Simulation summary

r2SCANh predicts that NiBaO2 (P3121) (spins parallel) has a magnetic moment of 0.50 μB/atom.